r2SCAN+D3(BJ)-ATM run on In2SeS (P-6m2), P-6m2-type order, 0% pairs of dissimilar atoms finished: configurational energy relative to the ordered P-6m2 structure containing 33% unlike pairs = -0.571 meV per atom
r2SCAN+D3(BJ) run on Al2SeS (P3m1), P3m1-type order, 0% pairs of dissimilar atoms finished: configurational energy relative to the ordered P-6m2 structure containing 33% unlike pairs = -0.028 meV per atom
DFT (LDA) run on Ga2SeS (P3m1), P3m1-type order, 33% pairs of dissimilar atoms (remark: doubtful: it includes the strain energy of another functional's geometry) finished: configurational energy relative to the ordered P-6m2 structure containing 33% unlike pairs = 0.205 meV per atom
SCAN run on ScTaInC (P-3m1), P3m1 order with 0% unlike pairs (remark: doubtful: it includes the strain energy of another functional's geometry) finished: configurational energy relative to the ordered P-6m2 structure containing 33% unlike pairs = 88.52 meV per atom
PET-OMat-S (machine-learned potential) run on TaAsCl (P6_3mc) (remark: doubtful: it includes the strain energy of another functional's geometry) finished: configurational energy relative to the ordered P-6m2 structure containing 33% unlike pairs = -82.50 meV per atom